Computed values

r²SCAN+rVV10 run on Hg3S2I2 (Imma) finished: calculated band gap = 1.85 eV [lab value: band gap = 2.25 eV (indirect)]
HSE06 hybrid DFT run on anti-K2NiF4-type Br2K4O finished: calculated band gap = 2.19 eV